| compound | symmetry | case | theory | remark | E_f [eV atom⁻¹] |
|---|---|---|---|---|---|
| Sr2NbTiO6 | I4/m | - | PBEsol | - | -3.1 |
| Zr2Ag | Cmmm | - | PET-OMAD-S (machine-learned potential) | - | 0.0 |
| MnGeS2 | C2/m | - | PBE | - | -0.4 |
| NiFe | Pmm2 | - | LDA | - | 0.0 |
| Mg6Zn2AlN | P4/mmm | - | PBE+D3 | doubtful: it includes the strain energy of another functional's geometry | 0.2 |
| PtNi4Cu5 | P4/mmm | - | r²SCAN | - | 0.1 |
| Zr2HfSnTe8 | P2/m | - | PBE | - | -0.7 |
| Ge13C3 | Cm | - | MACE-MPA-0 (machine-learned potential) | - | 0.4 |
| AuLiSe | P4/mmm | - | r²SCAN | doubtful: it includes the strain energy of another functional's geometry | -0.5 |
| BaSrSi4 | P-3m1 | - | PET-OMat-S (machine-learned potential) | - | -0.3 |
| SrZnTaO4 | I4mm | - | optB86b-vdW | doubtful: it includes the strain energy of another functional's geometry | -2.5 |
| RuNiGeSi | Pmn21 | - | LDA | - | -0.5 |
| AsNbSe4 | - | sheet | PBEsol | - | -0.3 |
| TlSbTe2 | R-3m | - | PET-OMat-S (machine-learned potential) | - | -0.2 |
| CaAlVO5 | P3121 | - | PBE+U | - | -3.0 |
| Ba2BiTaS6 | R-3 | - | PBE | - | -1.2 |